Computed values

Within r2SCAN meta-GGA, Nb4MoFeB2 in I4/mcm is found to have a largest local moment of 1.89 μ_B, a saturation magnetisation μ_0M_s of 0.00 T, a Fermi-level spin polarization magnitude of 0.0 % and a min(E_non-FM) − EFM of -26 meV per magnetic atom. Within DFT (PBE), Fe3Al in Pm-3n is found to have a largest local moment of 2.24 μ_B, a saturation magnetisation μ_0M_s of 1.55 T, a Fermi-level spin polarization magnitude of 14 % and a min(E_non-FM) − EFM of 132 meV per magnetic atom. When Fe3Al (D03, Fm-3m) is measured, the ordered moment is 1.46 μB (for Fe, Fe1 site). When Fe3Al (Fm-3m) is measured, the saturation magnetisation is 1.1 T (293 K). OsVF8 in C2/m was studied in r2SCAN+U (remark: the magnetic order is undecided), where its largest local moment equals 1.37 μ_B, its saturation magnetisation μ_0M_s equals 0.00 T and its min(E_non-FM) − EFM equals -46 meV per magnetic atom. Within r2SCAN+U, Cr4O5(OH)3 in Cm is found to have a largest local moment of 2.35 μ_B, a saturation magnetisation μ_0M_s of 1.05 T, a Fermi-level spin polarization magnitude of 100 % and a min(E_non-FM) − EFM of 7 meV per magnetic atom.